Task: estimate the HSE06 hybrid DFT result for the P_Mg defect in MgAl2O4 spinel [Fd-3m, cubic].
Answer: r_min(P–O), charge state q = -1 1.96 Å and magnitude of the P displacement from its lattice site for defect charge -1 0.59 Å